{"compound": "ScSb (100)/1T'-MoTe2 (001) stack", "method": "r2SCAN+rVV10", "work of interfacial separation [J/m2]": 0.35, "shortest film–substrate distance [Å]": 3.12, "contact potential difference [eV]": -0.47}
{"compound": "CuInS2 (110)/Si (110) heterointerface", "method": "HSE06", "barrier height for holes going from CuInS2 to Si [eV]": -0.55, "experiment": "the interface of Si with CuInS2: valence band offset = 0.08 eV (in size, core-level XPS)"}
{"compound": "R-3m Sb(01-15) on F-43m GaAs(100)", "method": "r2SCAN+rVV10", "shortest film–substrate distance [Å]": 2.63}
{"compound": "TaSi2 (10-10)/In2Ge2O7 (010) stack", "method": "r2SCAN+rVV10", "remark": "this method failed a lab check: work of separation", "work of interfacial separation [J/m2]": 2.43}
{"compound": "cubic HfO2 (110)/AlGaAs2 (100) [zincblende (110)] heterointerface", "method": "r2SCAN+rVV10 with HSE06 band edges", "barrier height for holes going from HfO2 to AlGaAs2 [eV]": -3.63, "barrier height for electrons going from AlGaAs2 to HfO2 [eV]": 0.06}
{"compound": "crystalline W3MoC4 on amorphous Al2O3", "method": "r2SCAN", "remark": "a learned potential made the glass", "work function of the separated electrode [eV]": 4.217, "work of adhesion Wad for rigid separation [J/m2]": 1.020}
{"compound": "Cd (10-10) contact to 1L-MoSe2", "method": "r2SCAN+rVV10", "shift of the vacuum level caused by the 2D overlayer [eV]": 0.205}
{"compound": "Pb (111) coating on La2O3 (0001) (A-type sesquioxide structure)", "method": "r2SCAN+rVV10", "interfacial separation [Å]": 2.81}
{"compound": "WO3 (001)/SrTe (100) heterointerface", "method": "r2SCAN+rVV10 with HSE06 band edges", "barrier height for holes going from WO3 to SrTe [eV]": -2.41, "barrier height for electrons going from SrTe to WO3 [eV]": -2.94}
{"compound": "amorphous Hf0.7Si0.3O2 on 4H-SiC", "method": "r2SCAN with hybrid band edges", "remark": "a learned potential made the glass; this method failed a lab check: barrier for electrons", "conduction-edge offset (Hf0.7Si0.3O2 relative to 4H-SiC) [eV]": 1.307}
{"compound": "BaMgF4 (010)/CaIn2P2 (10-10) stack", "method": "r2SCAN+rVV10", "work of interfacial separation [J/m2]": 0.39, "shortest film–substrate distance [Å]": 2.29, "dipole potential step across the interface [eV]": -0.69}
{"compound": "YRh contact on F-terminated diamond (001)", "method": "r2SCAN", "interfacial energy [J/m2]": -2.99}